Relaxed structures from a DFT study of an adlayer of Cp on Al-terminated D023-ZrAl3(110)

They can include metastable forms and reference structures, such as a clean host or a free molecule. Learned potentials proposed many of the starting structures, and made any amorphous part.

A slab (Al110C40H40Zr30), relaxed in rev-vdW-DF2 with the first 80 atoms held:
220
Lattice="16.5987 0 0 -7.5872 14.7631 0 0 0 27.5" pbc="T T F"
Al 8.299 0 6
Al 15.389 0.738 6
Al 5.881 1.476 6
Al 12.971 2.215 6
Al 3.462 2.953 6
Al 10.552 3.691 6
Al 1.044 4.429 6
Al 8.134 5.167 6
Al -1.375 5.905 6
Al 5.715 6.643 6
Al -3.794 7.382 6
Al 3.296 8.12 6
Al 10.386 8.858 6
Al 0.878 9.596 6
Al 7.968 10.334 6
Al -1.541 11.072 6
Al 5.549 11.81 6
Al -3.959 12.549 6
Al 3.131 13.287 6
Al -6.378 14.025 6
Al 3.546 0.37 7.417
Zr 10.692 1.2 7.417
Zr 1.07 1.753 7.417
Al 8.216 2.583 7.417
Al -1.292 3.323 7.417
Zr 5.854 4.153 7.417
Zr 12.831 4.705 7.417
Al 3.379 5.535 7.417
Al 10.47 6.275 7.417
Zr 1.017 7.105 7.417
Zr 7.994 7.658 7.417
Al -1.458 8.488 7.417
Al 5.633 9.228 7.417
Zr -3.82 10.058 7.417
Zr 3.157 10.611 7.417
Al 10.303 11.441 7.417
Al 0.796 12.181 7.417
Zr 7.942 13.011 7.417
Zr -1.68 13.563 7.417
Al 5.466 14.393 7.417
Al 8.299 0 8.834
Al 15.389 0.738 8.834
Al 5.881 1.476 8.834
Al 12.971 2.215 8.834
Al 3.462 2.953 8.834
Al 10.552 3.691 8.834
Al 1.044 4.429 8.834
Al 8.134 5.167 8.834
Al -1.375 5.905 8.834
Al 5.715 6.643 8.834
Al -3.794 7.382 8.834
Al 3.296 8.12 8.834
Al 10.386 8.858 8.834
Al 0.878 9.596 8.834
Al 7.968 10.334 8.834
Al -1.541 11.072 8.834
Al 5.549 11.81 8.834
Al -3.959 12.549 8.834
Al 3.131 13.287 8.834
Al -6.378 14.025 8.834
Zr 3.488 0.276 10.25
Al 10.634 1.106 10.25
Al 1.127 1.846 10.25
Zr 8.273 2.676 10.25
Zr -1.349 3.229 10.25
Al 5.797 4.059 10.25
Al 12.889 4.799 10.25
Zr 3.436 5.629 10.25
Zr 10.413 6.182 10.25
Al 0.96 7.012 10.25
Al 8.051 7.752 10.25
Zr -1.401 8.582 10.25
Zr 5.576 9.134 10.25
Al -3.877 9.964 10.25
Al 3.214 10.704 10.25
Zr 10.36 11.534 10.25
Zr 0.738 12.087 10.25
Al 7.885 12.917 10.25
Al -1.623 13.657 10.25
Zr 5.523 14.487 10.25
Al 8.296 -0.001 11.612
Al 5.888 1.477 11.601
Al 3.463 2.953 11.579
Al 1.036 4.433 11.604
Al -1.368 5.899 11.611
Al -3.793 7.384 11.58
Al 10.383 8.865 11.602
Al 7.968 10.332 11.609
Al 5.548 11.808 11.571
Al 3.129 13.285 11.571
Al 15.38 0.749 11.69
Al 12.983 2.212 11.691
Al 10.539 3.698 11.694
Al 8.141 5.16 11.696
Al 5.707 6.65 11.698
Al 3.305 8.115 11.711
Al 0.873 9.602 11.709
Al -1.53 11.068 11.699
Al -3.97 12.552 11.696
Al -6.367 14.016 11.692
Zr 10.691 1.192 13.01
Zr 1.073 1.752 13.031
Zr 5.852 4.153 13.039
Zr 12.831 4.709 13.033
Zr 1.016 7.105 13.013
Zr 7.996 7.66 12.992
Zr -3.819 10.058 13.039
Zr 7.934 13.007 13.008
Zr -1.681 13.566 12.988
Zr 3.163 10.616 13.06
Al 8.252 2.638 13.328
Al -1.332 3.259 13.342
Al 10.336 11.499 13.324
Al 0.74 12.117 13.342
Al 3.495 0.266 13.417
Al 3.436 5.645 13.444
Al 10.403 6.186 13.416
Al 5.597 9.144 13.358
Al 5.534 14.505 13.37
Al -1.385 8.597 13.456
Al 3.464 2.947 14.212
Al -3.797 7.386 14.214
Al 5.554 11.83 14.203
Al 3.147 13.3 14.203
Al 5.891 1.509 14.341
Al 1.039 4.377 14.34
Al 10.412 8.885 14.343
Al 8.344 0.025 14.37
Al -1.416 5.892 14.358
Al 7.972 10.39 14.363
Al 15.424 0.711 14.573
Al 12.932 2.232 14.573
Al 10.593 3.648 14.569
Al 8.109 5.198 14.585
Al 5.798 6.646 14.607
Al 3.255 8.125 14.645
Al 0.912 9.573 14.629
Al -1.571 11.15 14.609
Al -3.924 12.536 14.59
Al -6.433 14.041 14.565
H 5.402 0.209 16.213
H 9.476 7.863 16.212
H 1.614 5.471 16.278
H -0.535 6.944 16.278
H 7.259 9.269 16.274
H 0.079 13.639 16.295
C 6.349 0.689 16.481
C 0.625 5.036 16.457
C -0.585 5.864 16.457
C 9.471 8.924 16.48
C 8.236 9.716 16.484
C 0.031 14.715 16.49
C 9.869 3.697 16.64
C -6.05 13.38 16.629
C 14.849 1.176 16.682
C 13.588 1.926 16.681
H 9.876 2.607 16.703
H 7.646 3.927 16.713
C 8.607 4.442 16.674
C 5.439 7.237 16.738
H 1.298 11.085 16.746
C -0.961 11.166 16.716
H -4.785 11.536 16.738
C -4.793 12.626 16.685
H 9.586 12.867 16.666
C 4.151 7.929 16.801
C 0.356 10.534 16.765
H -1.087 12.242 16.835
H -0.795 1.663 16.881
H 13.561 2.996 16.89
H 6.393 7.752 16.851
H 4.066 9.011 16.929
C 12.563 0.995 17.012
C 6.934 14.595 17.012
H 11.503 1.229 17.093
H 7.646 13.776 17.098
C 10.86 4.552 17.204
C 5.211 5.9 17.17
C -1.888 10.212 17.246
C 5.542 14.483 17.164
C -5.783 14.658 17.196
H 1.079 0.699 17.305
H 11.913 4.303 17.325
H 5.97 5.125 17.253
C 8.893 5.7 17.263
C 3.213 6.976 17.281
C 0.168 9.239 17.297
C -3.837 13.48 17.294
C 6.467 1.719 17.44
C 0.402 3.983 17.376
C -1.484 5.266 17.379
C 10.326 9.496 17.448
H -2.959 10.375 17.355
H 4.994 13.561 17.352
C 8.434 0.567 17.481
C 3.85 5.738 17.456
C 10.272 5.777 17.537
H 8.165 6.484 17.465
H 2.159 7.158 17.466
H 0.962 8.528 17.499
C 8.402 10.719 17.48
H -2.808 13.212 17.524
H 1.117 3.192 17.606
H -2.485 5.634 17.605
C -1.207 9.038 17.558
C -4.431 14.728 17.555
H 5.698 2.461 17.66
H 11.336 9.151 17.675
H 7.65 11.461 17.749
H 9.437 0.24 17.753
H 3.366 4.809 17.755
C -0.887 4.117 17.922
H 10.791 6.646 17.938
H -1.654 8.12 17.934
H 3.665 0.836 17.964
C 7.741 1.648 18.038
C 9.676 10.594 18.046
H -1.35 3.434 18.631
H 8.133 2.34 18.781
H 10.107 11.257 18.794

A slab (Al110C45H45Zr30), relaxed in rev-vdW-DF2 with the first 80 atoms held:
230
Lattice="16.5987 0 0 -7.5872 14.7631 0 0 0 27.5" pbc="T T F"
Al 8.299 0 6
Al 15.389 0.738 6
Al 5.881 1.476 6
Al 12.971 2.215 6
Al 3.462 2.953 6
Al 10.552 3.691 6
Al 1.044 4.429 6
Al 8.134 5.167 6
Al -1.375 5.905 6
Al 5.715 6.643 6
Al -3.794 7.382 6
Al 3.296 8.12 6
Al 10.386 8.858 6
Al 0.878 9.596 6
Al 7.968 10.334 6
Al -1.541 11.072 6
Al 5.549 11.81 6
Al -3.959 12.549 6
Al 3.131 13.287 6
Al -6.378 14.025 6
Al 3.546 0.37 7.417
Zr 10.692 1.2 7.417
Zr 1.07 1.753 7.417
Al 8.216 2.583 7.417
Al -1.292 3.323 7.417
Zr 5.854 4.153 7.417
Zr 12.831 4.705 7.417
Al 3.379 5.535 7.417
Al 10.47 6.275 7.417
Zr 1.017 7.105 7.417
Zr 7.994 7.658 7.417
Al -1.458 8.488 7.417
Al 5.633 9.228 7.417
Zr -3.82 10.058 7.417
Zr 3.157 10.611 7.417
Al 10.303 11.441 7.417
Al 0.796 12.181 7.417
Zr 7.942 13.011 7.417
Zr -1.68 13.563 7.417
Al 5.466 14.393 7.417
Al 8.299 0 8.834
Al 15.389 0.738 8.834
Al 5.881 1.476 8.834
Al 12.971 2.215 8.834
Al 3.462 2.953 8.834
Al 10.552 3.691 8.834
Al 1.044 4.429 8.834
Al 8.134 5.167 8.834
Al -1.375 5.905 8.834
Al 5.715 6.643 8.834
Al -3.794 7.382 8.834
Al 3.296 8.12 8.834
Al 10.386 8.858 8.834
Al 0.878 9.596 8.834
Al 7.968 10.334 8.834
Al -1.541 11.072 8.834
Al 5.549 11.81 8.834
Al -3.959 12.549 8.834
Al 3.131 13.287 8.834
Al -6.378 14.025 8.834
Zr 3.488 0.276 10.25
Al 10.634 1.106 10.25
Al 1.127 1.846 10.25
Zr 8.273 2.676 10.25
Zr -1.349 3.229 10.25
Al 5.797 4.059 10.25
Al 12.889 4.799 10.25
Zr 3.436 5.629 10.25
Zr 10.413 6.182 10.25
Al 0.96 7.012 10.25
Al 8.051 7.752 10.25
Zr -1.401 8.582 10.25
Zr 5.576 9.134 10.25
Al -3.877 9.964 10.25
Al 3.214 10.704 10.25
Zr 10.36 11.534 10.25
Zr 0.738 12.087 10.25
Al 7.885 12.917 10.25
Al -1.623 13.657 10.25
Zr 5.523 14.487 10.25
Al 8.3 0.008 11.6
Al 5.886 1.478 11.603
Al 3.458 2.966 11.567
Al 1.029 4.433 11.591
Al -1.366 5.894 11.592
Al -3.78 7.384 11.568
Al 10.385 8.864 11.603
Al 7.974 10.339 11.603
Al 5.545 11.817 11.606
Al 3.139 13.287 11.608
Al 15.377 0.745 11.691
Al 12.983 2.207 11.691
Al 10.532 3.691 11.688
Al 8.139 5.163 11.691
Al 5.7 6.655 11.705
Al 3.29 8.11 11.713
Al 0.87 9.586 11.715
Al -1.524 11.064 11.706
Al -3.966 12.551 11.692
Al -6.369 14.007 11.689
Zr 10.694 1.191 13.016
Zr 1.084 1.74 13.007
Zr 5.857 4.153 13.039
Zr 12.813 4.712 13.008
Zr 7.996 7.664 12.984
Zr -3.821 10.061 13.041
Zr 3.16 10.619 13.024
Zr 7.931 13.009 13.017
Zr -1.676 13.569 12.984
Zr 1.001 7.079 13.118
Al 8.259 2.647 13.328
Al -1.335 3.251 13.315
Al 10.339 11.508 13.33
Al 5.512 14.471 13.347
Al 3.503 0.259 13.398
Al 3.455 5.639 13.434
Al 10.389 6.186 13.4
Al -1.401 8.601 13.438
Al 5.61 9.166 13.354
Al 0.75 12.131 13.359
Al 3.498 2.907 14.185
Al 12.75 7.39 14.188
Al 8.343 0.039 14.348
Al 5.911 1.499 14.345
Al 1.09 4.296 14.281
Al -1.512 5.877 14.284
Al 10.392 8.894 14.345
Al 7.979 10.392 14.354
Al 5.528 11.812 14.355
Al 3.138 13.271 14.361
Al 15.417 0.698 14.573
Al 12.919 2.22 14.572
Al 10.596 3.652 14.566
Al 8.117 5.202 14.582
Al 5.804 6.641 14.611
Al 3.31 8.185 14.603
Al 0.927 9.635 14.612
Al -1.583 11.155 14.611
Al -3.92 12.553 14.581
Al -6.435 14.048 14.567
H 0.923 6.97 15.532
C 0.392 6.071 15.916
H 5.41 0.229 16.218
H 9.483 7.866 16.22
H 7.311 9.326 16.326
H 0.111 13.725 16.312
H 2.139 4.792 16.447
H 6.186 13.106 16.42
H 3.906 14.457 16.442
C 7.623 0.034 16.518
C 6.342 0.746 16.471
H -0.578 2.034 16.48
H 13.82 3.372 16.476
C 1.057 4.917 16.457
C -0.935 6.093 16.468
H -1.568 6.979 16.47
C 9.518 8.931 16.474
C 8.303 9.75 16.52
C 5.209 12.63 16.506
C 3.955 13.37 16.506
C 15.065 1.527 16.638
C 13.809 2.29 16.635
C 9.894 3.728 16.641
C -6.052 13.473 16.644
H 9.908 2.637 16.703
H 7.666 3.959 16.717
C 8.63 4.471 16.681
C 5.513 7.206 16.712
H 4.22 9.052 16.708
C -0.921 11.136 16.717
H -4.835 11.595 16.713
C -4.816 12.685 16.678
H 9.568 12.99 16.712
H 6.484 7.701 16.768
C 4.257 7.963 16.754
C 0.278 10.293 16.777
H 1.288 10.706 16.79
H -0.869 12.225 16.775
C 4.957 11.39 17.145
C 2.993 12.546 17.148
C 10.885 4.587 17.199
C -5.735 14.748 17.197
H 1.159 0.816 17.311
H 11.941 4.347 17.311
C 8.915 5.729 17.269
C -1.974 10.387 17.321
H 5.697 10.614 17.334
H 1.955 12.817 17.338
C -3.821 13.513 17.258
C 6.423 1.792 17.422
C 0.16 4.295 17.372
C -1.038 5.003 17.378
C 5.256 5.962 17.365
C 3.312 7.146 17.413
C -0.109 9.087 17.406
C 10.417 9.482 17.418
C 3.211 0.015 17.528
C 8.412 0.678 17.507
C 12.936 1.635 17.547
H 5.988 5.171 17.521
C 10.294 5.809 17.539
H 8.186 6.509 17.477
H -2.997 10.733 17.454
C 8.524 10.75 17.504
C 3.599 11.331 17.506
H -2.792 13.219 17.457
C 14.883 0.452 17.551
H 5.638 2.524 17.615
H 2.278 7.41 17.613
H 0.539 8.24 17.612
H 11.427 9.115 17.608
C -1.484 9.136 17.702
H 9.42 0.385 17.801
H 11.919 1.947 17.782
C 3.917 5.919 17.755
H 7.807 11.518 17.796
H 8.04 14.456 17.791
H 3.752 0.873 17.923
H 10.812 6.678 17.939
C 7.686 1.753 18.039
H 0.389 3.423 17.982
H -1.907 4.78 17.996
H 3.109 10.496 18.005
C 9.812 10.593 18.032
C 13.584 0.511 18.076
H 3.425 5.084 18.25
H -2.067 8.338 18.16
H 8.054 2.462 18.779
H 10.28 11.246 18.767
H 5.553 14.546 18.754

A slab (Al110C45H45Zr30), relaxed in rev-vdW-DF2 with the first 80 atoms held:
230
Lattice="16.5987 0 0 -7.5872 14.7631 0 0 0 27.5" pbc="T T F"
Al 8.299 0 6
Al 15.389 0.738 6
Al 5.881 1.476 6
Al 12.971 2.215 6
Al 3.462 2.953 6
Al 10.552 3.691 6
Al 1.044 4.429 6
Al 8.134 5.167 6
Al -1.375 5.905 6
Al 5.715 6.643 6
Al -3.794 7.382 6
Al 3.296 8.12 6
Al 10.386 8.858 6
Al 0.878 9.596 6
Al 7.968 10.334 6
Al -1.541 11.072 6
Al 5.549 11.81 6
Al -3.959 12.549 6
Al 3.131 13.287 6
Al -6.378 14.025 6
Al 3.546 0.37 7.417
Zr 10.692 1.2 7.417
Zr 1.07 1.753 7.417
Al 8.216 2.583 7.417
Al -1.292 3.323 7.417
Zr 5.854 4.153 7.417
Zr 12.831 4.705 7.417
Al 3.379 5.535 7.417
Al 10.47 6.275 7.417
Zr 1.017 7.105 7.417
Zr 7.994 7.658 7.417
Al -1.458 8.488 7.417
Al 5.633 9.228 7.417
Zr -3.82 10.058 7.417
Zr 3.157 10.611 7.417
Al 10.303 11.441 7.417
Al 0.796 12.181 7.417
Zr 7.942 13.011 7.417
Zr -1.68 13.563 7.417
Al 5.466 14.393 7.417
Al 8.299 0 8.834
Al 15.389 0.738 8.834
Al 5.881 1.476 8.834
Al 12.971 2.215 8.834
Al 3.462 2.953 8.834
Al 10.552 3.691 8.834
Al 1.044 4.429 8.834
Al 8.134 5.167 8.834
Al -1.375 5.905 8.834
Al 5.715 6.643 8.834
Al -3.794 7.382 8.834
Al 3.296 8.12 8.834
Al 10.386 8.858 8.834
Al 0.878 9.596 8.834
Al 7.968 10.334 8.834
Al -1.541 11.072 8.834
Al 5.549 11.81 8.834
Al -3.959 12.549 8.834
Al 3.131 13.287 8.834
Al -6.378 14.025 8.834
Zr 3.488 0.276 10.25
Al 10.634 1.106 10.25
Al 1.127 1.846 10.25
Zr 8.273 2.676 10.25
Zr -1.349 3.229 10.25
Al 5.797 4.059 10.25
Al 12.889 4.799 10.25
Zr 3.436 5.629 10.25
Zr 10.413 6.182 10.25
Al 0.96 7.012 10.25
Al 8.051 7.752 10.25
Zr -1.401 8.582 10.25
Zr 5.576 9.134 10.25
Al -3.877 9.964 10.25
Al 3.214 10.704 10.25
Zr 10.36 11.534 10.25
Zr 0.738 12.087 10.25
Al 7.885 12.917 10.25
Al -1.623 13.657 10.25
Zr 5.523 14.487 10.25
Al -1.372 5.903 11.544
Al 8.301 0.003 11.606
Al 5.888 1.475 11.604
Al 3.464 2.954 11.556
Al -3.792 7.387 11.576
Al 10.383 8.864 11.603
Al 7.972 10.335 11.61
Al 5.544 11.819 11.604
Al 3.139 13.288 11.614
Al 15.379 0.748 11.701
Al 12.988 2.209 11.701
Al 10.54 3.693 11.695
Al 1.045 4.429 11.658
Al 8.139 5.16 11.695
Al 5.7 6.653 11.705
Al 3.302 8.117 11.704
Al 0.871 9.601 11.701
Al -1.531 11.07 11.696
Al -3.968 12.553 11.695
Al -6.372 14.013 11.694
Zr 10.698 1.194 13.023
Zr 1.082 1.75 13.01
Zr 5.851 4.15 13.034
Zr 12.832 4.719 13.021
Zr 1.004 7.098 13.023
Zr 7.995 7.657 12.989
Zr -3.822 10.058 13.031
Zr 3.155 10.61 13.022
Zr 7.929 13.011 13.024
Zr -1.679 13.56 12.995
Al 8.254 2.64 13.329
Al -1.325 3.247 13.316
Al 10.334 11.5 13.326
Al 3.499 0.261 13.409
Al 3.411 5.619 13.435
Al 10.401 6.19 13.411
Al -1.387 8.622 13.409
Al 5.596 9.153 13.36
Al 0.753 12.117 13.377
Al 5.52 14.484 13.37
Al 3.467 2.939 14.176
Al -1.396 5.928 14.165
Al 12.799 7.388 14.21
Al 5.894 1.507 14.347
Al 10.406 8.885 14.345
Al 5.521 11.808 14.349
Al 8.335 0.032 14.356
Al 7.972 10.389 14.368
Al 3.135 13.27 14.371
Al 0.991 4.372 14.498
Al 15.435 0.72 14.596
Al 12.931 2.239 14.602
Al 10.593 3.653 14.573
Al 8.106 5.194 14.589
Al 5.785 6.619 14.61
Al 3.251 8.133 14.611
Al 0.916 9.571 14.615
Al -1.578 11.143 14.615
Al -3.915 12.535 14.589
Al -6.432 14.052 14.571
H 5.356 0.233 16.216
H 9.458 7.847 16.21
H 7.291 9.305 16.34
H 0.007 13.668 16.298
H 1.782 5.504 16.362
H 6.101 13.201 16.407
C 6.302 0.729 16.46
H -0.523 2.067 16.526
H 13.911 3.459 16.513
C 9.494 8.908 16.476
C 8.284 9.737 16.513
C 5.145 12.69 16.517
C 3.858 13.373 16.507
H 3.77 14.46 16.485
C -0.024 14.743 16.504
C 15.102 1.576 16.63
C 13.864 2.373 16.637
C 9.864 3.728 16.64
C 1.069 4.688 16.576
H 4.391 9.141 16.561
C -6.037 13.407 16.63
H 9.88 2.637 16.699
H 7.632 3.957 16.726
C 8.596 4.468 16.688
C 5.495 7.178 16.685
C 4.323 8.062 16.695
C 0.263 10.002 16.725
H -4.832 11.523 16.695
C -4.804 12.613 16.66
H 9.58 12.927 16.674
H 6.504 7.593 16.756
C -0.896 10.901 16.758
H -0.814 5.915 16.934
C -0.232 8.697 17.015
H 1.273 10.35 16.951
H -0.818 11.964 16.99
H 0.361 7.786 17.051
C -2.027 10.096 17.065
C 4.947 11.437 17.136
C 2.927 12.493 17.134
H 2.521 3.058 17.191
C 10.853 4.586 17.206
C -0.182 5.078 17.234
C -1.622 8.754 17.175
H -3.045 10.461 17.184
C -5.725 14.668 17.211
H 1.176 0.742 17.329
H 11.911 4.353 17.315
C 8.879 5.719 17.29
H -2.281 7.903 17.34
H 5.722 10.697 17.329
H 1.873 12.707 17.307
C -3.814 13.427 17.273
C 6.412 1.774 17.408
C 1.578 3.574 17.377
C 5.115 6.008 17.421
C 3.309 7.393 17.412
C 10.392 9.451 17.424
C 14.88 0.483 17.512
C 8.37 0.607 17.492
C 12.965 1.714 17.521
H 8.146 6.493 17.511
C 8.51 10.735 17.502
C 3.586 11.309 17.485
H -2.786 13.128 17.473
H 5.644 2.522 17.607
H 5.763 5.153 17.613
C 10.258 5.802 17.56
H 2.316 7.787 17.617
H 11.395 9.072 17.626
C -4.37 14.687 17.562
H 8.018 14.464 17.742
H 9.371 0.29 17.787
H 11.955 2.046 17.762
C 3.789 6.13 17.827
H 7.8 11.511 17.791
C 13.578 0.558 18.026
H 3.753 0.772 17.985
C 7.676 1.704 18.021
H 10.773 6.666 17.972
H 3.139 10.445 17.973
C 9.792 10.568 18.037
C -0.415 4.232 18.292
C 0.68 3.299 18.383
H 3.209 5.379 18.36
H 5.522 14.589 18.68
H 8.065 2.405 18.758
H 10.262 11.216 18.774
H -1.285 4.244 18.949
H 0.761 2.501 19.121

A slab (Al110C45H45Zr30), relaxed in rev-vdW-DF2 with the first 80 atoms held:
230
Lattice="16.5987 0 0 -7.5872 14.7631 0 0 0 27.5" pbc="T T F"
Al 8.299 0 6
Al 15.389 0.738 6
Al 5.881 1.476 6
Al 12.971 2.215 6
Al 3.462 2.953 6
Al 10.552 3.691 6
Al 1.044 4.429 6
Al 8.134 5.167 6
Al -1.375 5.905 6
Al 5.715 6.643 6
Al -3.794 7.382 6
Al 3.296 8.12 6
Al 10.386 8.858 6
Al 0.878 9.596 6
Al 7.968 10.334 6
Al -1.541 11.072 6
Al 5.549 11.81 6
Al -3.959 12.549 6
Al 3.131 13.287 6
Al -6.378 14.025 6
Al 3.546 0.37 7.417
Zr 10.692 1.2 7.417
Zr 1.07 1.753 7.417
Al 8.216 2.583 7.417
Al -1.292 3.323 7.417
Zr 5.854 4.153 7.417
Zr 12.831 4.705 7.417
Al 3.379 5.535 7.417
Al 10.47 6.275 7.417
Zr 1.017 7.105 7.417
Zr 7.994 7.658 7.417
Al -1.458 8.488 7.417
Al 5.633 9.228 7.417
Zr -3.82 10.058 7.417
Zr 3.157 10.611 7.417
Al 10.303 11.441 7.417
Al 0.796 12.181 7.417
Zr 7.942 13.011 7.417
Zr -1.68 13.563 7.417
Al 5.466 14.393 7.417
Al 8.299 0 8.834
Al 15.389 0.738 8.834
Al 5.881 1.476 8.834
Al 12.971 2.215 8.834
Al 3.462 2.953 8.834
Al 10.552 3.691 8.834
Al 1.044 4.429 8.834
Al 8.134 5.167 8.834
Al -1.375 5.905 8.834
Al 5.715 6.643 8.834
Al -3.794 7.382 8.834
Al 3.296 8.12 8.834
Al 10.386 8.858 8.834
Al 0.878 9.596 8.834
Al 7.968 10.334 8.834
Al -1.541 11.072 8.834
Al 5.549 11.81 8.834
Al -3.959 12.549 8.834
Al 3.131 13.287 8.834
Al -6.378 14.025 8.834
Zr 3.488 0.276 10.25
Al 10.634 1.106 10.25
Al 1.127 1.846 10.25
Zr 8.273 2.676 10.25
Zr -1.349 3.229 10.25
Al 5.797 4.059 10.25
Al 12.889 4.799 10.25
Zr 3.436 5.629 10.25
Zr 10.413 6.182 10.25
Al 0.96 7.012 10.25
Al 8.051 7.752 10.25
Zr -1.401 8.582 10.25
Zr 5.576 9.134 10.25
Al -3.877 9.964 10.25
Al 3.214 10.704 10.25
Zr 10.36 11.534 10.25
Zr 0.738 12.087 10.25
Al 7.885 12.917 10.25
Al -1.623 13.657 10.25
Zr 5.523 14.487 10.25
Al 8.296 0.004 11.603
Al 5.886 1.479 11.603
Al 3.461 2.954 11.577
Al 1.036 4.432 11.607
Al -1.372 5.902 11.604
Al -3.794 7.384 11.576
Al 10.383 8.864 11.603
Al 7.97 10.337 11.605
Al 5.541 11.818 11.608
Al 3.139 13.287 11.609
Al 15.374 0.749 11.695
Al 12.983 2.209 11.695
Al 10.536 3.694 11.691
Al 8.139 5.162 11.693
Al 5.703 6.654 11.699
Al 3.299 8.119 11.702
Al 0.87 9.601 11.704
Al -1.531 11.069 11.7
Al -3.97 12.553 11.693
Al -6.372 14.015 11.693
Zr 10.688 1.192 13.015
Zr 1.073 1.756 13.019
Zr 5.849 4.156 13.036
Zr 12.822 4.714 13.017
Zr 1.01 7.102 13.006
Zr 7.993 7.662 12.988
Zr -3.823 10.06 13.038
Zr 3.151 10.612 13.03
Zr 7.926 13.01 13.017
Zr -1.685 13.569 12.988
Al 8.25 2.645 13.326
Al -1.339 3.254 13.313
Al 10.332 11.504 13.328
Al 5.504 14.468 13.342
Al 3.496 0.277 13.405
Al 3.429 5.644 13.435
Al 10.399 6.193 13.407
Al -1.393 8.587 13.433
Al 5.594 9.163 13.365
Al 0.745 12.118 13.372
Al 3.46 2.955 14.21
Al 12.794 7.386 14.209
Al 5.888 1.515 14.347
Al -1.43 5.875 14.346
Al 10.402 8.889 14.348
Al 8.332 0.04 14.35
Al 1.03 4.379 14.354
Al 7.971 10.39 14.356
Al 5.519 11.81 14.36
Al 3.126 13.27 14.361
Al 15.412 0.695 14.576
Al 12.908 2.22 14.572
Al 10.591 3.654 14.566
Al 8.109 5.2 14.58
Al 5.797 6.645 14.605
Al 3.247 8.137 14.612
Al 0.902 9.563 14.626
Al -1.589 11.152 14.605
Al -3.929 12.551 14.58
Al -6.44 14.05 14.565
H 5.367 0.226 16.212
H 1.568 5.605 16.233
H -0.666 6.923 16.228
H 9.473 7.849 16.217
H 7.29 9.285 16.314
H 0.058 13.713 16.303
H 6.174 13.107 16.428
H 3.895 14.462 16.442
C 7.579 0.023 16.511
C 6.301 0.74 16.465
H -0.594 2.026 16.488
H 13.816 3.359 16.48
C 0.619 5.106 16.465
C -0.644 5.851 16.46
C 9.498 8.914 16.471
C 8.275 9.723 16.51
C 5.196 12.632 16.506
C 3.943 13.374 16.506
C 15.05 1.507 16.623
C 13.793 2.273 16.62
C 9.877 3.713 16.638
C -6.072 13.46 16.64
H 9.89 2.622 16.694
H 7.65 3.945 16.711
C 8.614 4.456 16.679
C 5.485 7.154 16.712
C 4.249 7.936 16.745
C -0.965 11.099 16.719
H -4.861 11.579 16.7
C -4.838 12.669 16.674
H 9.547 12.978 16.697
H 6.464 7.617 16.845
H 4.227 9.025 16.752
C 0.248 10.279 16.772
H 1.25 10.705 16.829
H -0.941 12.183 16.837
C 4.937 11.387 17.134
C 2.975 12.548 17.134
C 10.867 4.569 17.203
C 5.158 5.861 17.228
C -2.027 10.284 17.214
C -5.757 14.727 17.21
H 1.137 0.795 17.33
H 11.922 4.326 17.317
C 8.898 5.711 17.275
C 3.244 7.09 17.263
C -0.137 9.023 17.296
H -3.064 10.598 17.32
H 5.675 10.609 17.32
H 1.936 12.818 17.317
C -3.846 13.488 17.271
C 6.384 1.784 17.418
H 5.86 5.038 17.35
H 2.211 7.375 17.435
C 10.389 9.475 17.417
C 14.87 0.443 17.549
C 8.369 0.664 17.501
C 12.925 1.628 17.543
C 0.5 4.114 17.472
C -1.461 5.274 17.465
C 3.795 5.816 17.518
C 10.277 5.789 17.547
H 8.168 6.489 17.487
H 0.528 8.187 17.489
C -1.527 9.015 17.518
C 8.486 10.729 17.492
C 3.577 11.328 17.487
H -2.819 13.189 17.475
H 5.599 2.515 17.615
H 11.399 9.113 17.616
C -4.401 14.751 17.552
H 1.267 3.381 17.725
H -2.473 5.598 17.713
H 9.377 0.369 17.795
H 11.909 1.943 17.781
H 7.764 11.494 17.779
H 8.027 14.448 17.794
H 3.245 4.947 17.874
H -2.111 8.164 17.863
H 3.726 0.839 17.962
C 7.647 1.741 18.034
H 10.794 6.656 17.954
H 3.083 10.49 17.976
C 9.773 10.584 18.024
C 13.575 0.509 18.081
C -0.769 4.211 18.066
H 8.018 2.448 18.775
H -1.168 3.542 18.827
H 10.233 11.244 18.759
H 5.546 14.552 18.768
